Calculated properties

Crystal & Symmetry & Theory & Average volume per atom [Å³/atom] \\
\hline
LaPtNiZn & R3m & PET-OMat-S (machine-learned potential) & 19.8 \\